Simulation summary

Crystal; Space group; System; Method; Remark; Formation energy [eV per atom]; observed
rhombohedral Ni4 P3 S5; R3; -; SCAN; doubtful: it includes the strain energy of another functional's geometry; -0.40; -
tetragonal Cr4 Mn1 Si3; I4/mcm; -; PBE; -; -0.19; -
bromargyrite (AgBr); -; started as P21/m; PET-OMAD-S (machine-learned potential); -; -0.37; formation enthalpy -100.4 kJ/mol (bromargyrite, 298 K)
In2Al5P2As5; R3m; -; PBE; -; -0.42; -